First-principles data

formula & symmetry & method & calculated direct band gap [eV] \\
\hline
Sr$_2$GaTaO$_6$ & I4/m & HSE06@PBE & 6.051 \\